(100)-oriented IrRh3 surface (space group I4/mmm), film thickness 3.8 Å by DFT (r2SCAN) => WF 5.1 eV
(11-20)-oriented SrLaZn2Si2 surface (space group P-3m1), film thickness 8.4 Å by WC => WF 3.0 eV
Ni4Au2Sn7 (space group C2/m), (100) surface, 13.2 Å film by hybrid DFT (HSE06) (remark: doubtful) => WF 4.5 eV
Pd2In (space group Pnma), (100) surface, 8.4 Å film by DFT (PBEsol) => WF 4.4 eV
Ir2CoNi (space group I-4m2), (100) surface, 7.2 Å film by BEEF-vdW => WF 5.4 eV
CrAl4, thin film exposing the (101) face, thickness ≈ 12 Å, indexed as {215} in the underlying tetragonal cell, Ga substituted for the outermost Al by hybrid DFT (HSE06) (remark: doubtful) => WF 4.3 eV
(100)-oriented WPt3 surface (space group Pmmn), film thickness 9.1 Å by DFT (r2SCAN) => WF 5.4 eV
(100)-oriented WCo2Ni surface (space group I4/mmm), film thickness 5.4 Å by DFT (r2SCAN) => WF 4.8 eV